Calculated properties

- tantalum vanadium selenide Ta3VSe10 (space group Pm, #6): rev-vdW-DF2 E_mix (ref. V2Se5 and Ta2Se5, both Pmmn) 3.455 meV atom⁻¹, direction-averaged hole mass mh (harmonic mean) 0.756 m_0